{"formula": "α-cristobalite SiO2(101) with 4.9 single silanols per nm²", "case": "reaction O-SiMe2(NMe2)* + H → O-SiMe(NMe2)* + CH4 (ligand's removal by a hydrogen atom; following O-H* + SiMe2(NMe2)2 → O-SiMe2(NMe2)* + HNMe2; the grafted Si is bonded to one O of the surface), 1.63 nm² cell", "xc": "transition-state theory on r²SCAN+rVV10", "remark": "not checked against measurements", "decadic logarithm of the rate per available site in 1/s, from the gas phase over the barrier, at 1 Torr and 100 °C": -9.7, "decadic logarithm of the rate per available site in 1/s, from the gas phase over the barrier, at 1 Torr and 200 °C": -6.5, "decadic logarithm of the rate per available site in 1/s, from the gas phase over the barrier, at 1 Torr and 300 °C": -4.5, "decadic logarithm of the rate per available site in 1/s, from the gas phase over the barrier, at 1 Torr and 400 °C": -3.0}
{"formula": "Si(001)-(2×1):H", "case": "reaction Ge2H6(g) + H* → GeH3* + GeH4(g) (exchange with a surface group; the molecule's Ge atom gives one of its own H atoms to the leaving group, and takes the surface's) at a surface Ge atom next to Si, 2.36 nm² simulation cell", "xc": "transition-state theory on ωB97M-V//r²SCAN+rVV10", "remark": "not checked against measurements", "decadic logarithm of the rate per available site in 1/s, from the gas phase over the barrier, at 1 Torr and 400 °C": -7.1, "decadic logarithm of the rate per available site in 1/s, from the gas phase over the barrier, at 1 Torr and 600 °C": -4.6, "decadic logarithm of the rate per available site in 1/s, from the gas phase over the barrier, at 1 Torr and 800 °C": -3.1, "decadic logarithm of the rate per available site in 1/s, from the gas phase over the barrier, at 1 Torr and 1000 °C": -2.0, "log10[k(400 °C)/s⁻¹], starting from the adsorbed state": 0.5, "log10[k(600 °C)/s⁻¹], starting from the adsorbed state": 3.6}
{"formula": "otherwise H-covered 4H-SiC(000-1) with bilayer steps", "case": "reaction SiCl2(g) + CH3* → CH2(SiHCl2)* (insertion in a surface bond) at a surface Si atom at a step's edge, a neighbouring Si bears H, 2.62 nm² cell", "xc": "transition-state theory on RPBE//r²SCAN+rVV10", "remark": "not checked against measurements", "decadic logarithm of the rate per available site in 1/s, from the gas phase over the barrier, at 1 Torr and 1100 °C": -5.6, "decadic logarithm of the rate per available site in 1/s, from the gas phase over the barrier, at 1 Torr and 1350 °C": -4.4, "decadic logarithm of the rate per available site in 1/s, from the gas phase over the barrier, at 1 Torr and 1600 °C": -3.5}
{"formula": "Si(111) whose top-layer Si atoms each carry one F", "case": "etch step (*Si)3Si• + NF3(g) → (*Si)3SiF + NF2(g) (the dangling bond taking F from NF3), in-plane supercell area: 1.15 nm2", "xc": "transition-state theory on rev-vdW-DF2//r²SCAN+rVV10", "remark": "r2SCAN+rVV10 missed its lab check on barriers; semilocal DFT tends to lower or remove radicals' barriers", "log10 of the rate in s⁻¹ at which a free site reacts over the barrier with the gas at 1 Torr, 25 °C": 4.1, "log10 of the rate in s⁻¹ at which a free site reacts over the barrier with the gas at 1 Torr, 250 °C": 3.6, "log10 of the rate in s⁻¹ at which a free site reacts over the barrier with the gas at 1 Torr, 600 °C": 3.5}
{"formula": "LaF₃(0001) surface", "case": "ligand transfer F* + SiCl4 → Cl* + SiFCl3, which hands Cl to a top La atom (originally bonded to 9 F), in-plane supercell area: 1.33 nm2", "xc": "transition-state theory on HSE06-D3(BJ)//r²SCAN+rVV10", "remark": "r2SCAN+rVV10 missed its lab check on barriers; other bonds change too", "log10 of the rate in s⁻¹ at which a free site reacts over the barrier with the gas at 1 Torr, 250 °C": 4.4, "log10 of the rate in s⁻¹ at which a free site reacts over the barrier with the gas at 1 Torr, 350 °C": 3.9, "log10 of the kinetic constant in s⁻¹ for the adsorbed molecule passing over the barrier at 150 °C": 8.6, "log10 of the kinetic constant in s⁻¹ for the adsorbed molecule passing over the barrier at 250 °C": 9.4, "log10 of the kinetic constant in s⁻¹ for the adsorbed molecule passing over the barrier at 350 °C": 10.0}
{"formula": "Ge(110) surface with its remaining dangling bonds terminated by H", "case": "reaction SiH3Cl(g) → SiH3* + Cl* (dissociative adsorption) at two bonded surface atoms (bare Ge and bare Ge), 1.36 nm² simulation cell", "xc": "transition-state theory on RPBE//r²SCAN+rVV10", "remark": "r2SCAN+rVV10 missed its lab check on barriers", "decadic logarithm of the rate per available site in 1/s, from the gas phase over the barrier, at 1 Torr and 300 °C": -6.1, "decadic logarithm of the rate per available site in 1/s, from the gas phase over the barrier, at 1 Torr and 400 °C": -4.9, "decadic logarithm of the rate per available site in 1/s, from the gas phase over the barrier, at 1 Torr and 500 °C": -4.0}
{"formula": "clean InP(110)", "case": "reaction H2O(g) → OH* + H* (dissociative adsorption; OH goes to the In atom and H to the P atom) at two top atoms that surface each other across a trough (bare In and bare P), 1.47 nm² cell", "xc": "transition-state theory on rev-vdW-DF2//r²SCAN+rVV10", "remark": "r2SCAN+rVV10 missed its lab check on barriers", "decadic logarithm of the rate of passage over the barrier (s⁻¹ per empty site) starting from gas at 1 Torr and 400 °C": 3.4, "decadic logarithm of the rate of passage over the barrier (s⁻¹ per empty site) starting from gas at 1 Torr and 550 °C": 3.3, "decadic logarithm of the rate of passage over the barrier (s⁻¹ per empty site) starting from gas at 1 Torr and 700 °C": 3.3, "base-10 log of the elementary-step rate constant, in s⁻¹, from the adsorbed initial state at 400 °C": 7.9, "base-10 log of the elementary-step rate constant, in s⁻¹, from the adsorbed initial state at 550 °C": 8.8, "base-10 log of the elementary-step rate constant, in s⁻¹, from the adsorbed initial state at 700 °C": 9.5}
{"formula": "NH₂/NH-terminated β-Si₃N₄(0001) (6.0 and 6.0 nm⁻², respectively)", "case": "etch step (*N)2SiF2 + Cl2(g) → (*N)SiClF2 + *NCl (Cl2 breaking the Si-N back bond; once the site has reacted with 1 HF; the site also has a dative bond to *NH2), in-plane supercell area: 1.50 nm2", "xc": "transition-state theory on r²SCAN+rVV10", "remark": "this method missed its lab check on barriers; a higher saddle may lie on the way; a lower path may exist", "log10 of the rate in s⁻¹ at which a free site reacts over the barrier with the gas at 1 Torr, 25 °C": -12.8, "log10 of the rate in s⁻¹ at which a free site reacts over the barrier with the gas at 1 Torr, 250 °C": -6.4, "log10 of the rate in s⁻¹ at which a free site reacts over the barrier with the gas at 1 Torr, 600 °C": -2.8, "log10 of the kinetic constant in s⁻¹ for the adsorbed molecule passing over the barrier at 25 °C": -11.6, "log10 of the kinetic constant in s⁻¹ for the adsorbed molecule passing over the barrier at 250 °C": -1.3, "log10 of the kinetic constant in s⁻¹ for the adsorbed molecule passing over the barrier at 600 °C": 4.2}
{"formula": "clean (2×1)-reconstructed Ge₀.₈₇₅Sn₀.₁₂₅(001) under −1.9% epitaxial strain, matched to Ge", "case": "reaction PH3(g) → PH2* + H* (dissociative adsorption) at the two atoms of one dimer (bare Ge and bare Ge), 2.56 nm² simulation cell", "xc": "transition-state theory on rev-vdW-DF2//r²SCAN+rVV10", "remark": "r2SCAN+rVV10 missed its lab check on barriers; one random arrangement of the alloy", "decadic logarithm of the rate per available site in 1/s, from the gas phase over the barrier, at 1 Torr and 300 °C": 1.1, "decadic logarithm of the rate per available site in 1/s, from the gas phase over the barrier, at 1 Torr and 400 °C": 1.3, "decadic logarithm of the rate per available site in 1/s, from the gas phase over the barrier, at 1 Torr and 500 °C": 1.4, "log10[k(300 °C)/s⁻¹], starting from the adsorbed state": 5.2, "log10[k(400 °C)/s⁻¹], starting from the adsorbed state": 6.2, "log10[k(500 °C)/s⁻¹], starting from the adsorbed state": 7.0}
{"formula": "bare amorphous HfO₂ surface", "case": "etch step CH3F(g) → CH3 (on 1 O) + F (on 1 Hf) (CH3F breaking its C-F bond), in-plane supercell area: 1.19 nm2", "xc": "transition-state theory on rev-vdW-DF2//r²SCAN+rVV10", "remark": "not checked against measurements; one patch of a glass that a learned potential made", "log10 of the rate in s⁻¹ at which a free site reacts over the barrier with the gas at 1 Torr, 250 °C": 0.0, "log10 of the rate in s⁻¹ at which a free site reacts over the barrier with the gas at 1 Torr, 600 °C": 0.9, "log10 of the kinetic constant in s⁻¹ for the adsorbed molecule passing over the barrier at 25 °C": -4.2, "log10 of the kinetic constant in s⁻¹ for the adsorbed molecule passing over the barrier at 250 °C": 2.8, "log10 of the kinetic constant in s⁻¹ for the adsorbed molecule passing over the barrier at 600 °C": 6.6}
{"formula": "hydroxyl-covered (0001) face of hexagonal La₂O₃ with an areal density of 10.0 OH nm⁻²", "case": "reaction O-HfCl3* + H2O → O-HfCl2(OH)* + HCl (co-reactant's ligand exchange; following O-H* + HfCl4 → O-HfCl3* + HCl; the grafted Hf is bonded to one O and two OH of the surface), 1.20 nm² simulation cell", "xc": "transition-state theory on r²SCAN+rVV10", "remark": "this method missed its lab check on barriers; a higher saddle may lie on the way; a lower path may exist; the barrier may be largely the molecule's release from another site", "decadic logarithm of the rate per available site in 1/s, from the gas phase over the barrier, at 1 Torr and 200 °C": -6.4, "decadic logarithm of the rate per available site in 1/s, from the gas phase over the barrier, at 1 Torr and 300 °C": -5.0, "decadic logarithm of the rate per available site in 1/s, from the gas phase over the barrier, at 1 Torr and 400 °C": -4.0, "log10[k(100 °C)/s⁻¹], starting from the adsorbed state": -9.7, "log10[k(200 °C)/s⁻¹], starting from the adsorbed state": -5.1, "log10[k(300 °C)/s⁻¹], starting from the adsorbed state": -2.1}
{"formula": "HfF₄(100) surface", "case": "ligand transfer F* + SiCl4 → Cl* + SiFCl3, which hands Cl to a top Hf atom (originally bonded to 6 F), in-plane supercell area: 1.52 nm2", "xc": "transition-state theory on HSE06-D3(BJ)//r²SCAN+rVV10", "remark": "r2SCAN+rVV10 missed its lab check on barriers", "log10 of the rate in s⁻¹ at which a free site reacts over the barrier with the gas at 1 Torr, 150 °C": -3.7, "log10 of the rate in s⁻¹ at which a free site reacts over the barrier with the gas at 1 Torr, 250 °C": -2.9, "log10 of the rate in s⁻¹ at which a free site reacts over the barrier with the gas at 1 Torr, 350 °C": -2.4, "log10 of the kinetic constant in s⁻¹ for the adsorbed molecule passing over the barrier at 150 °C": 1.9, "log10 of the kinetic constant in s⁻¹ for the adsorbed molecule passing over the barrier at 250 °C": 3.7, "log10 of the kinetic constant in s⁻¹ for the adsorbed molecule passing over the barrier at 350 °C": 5.0}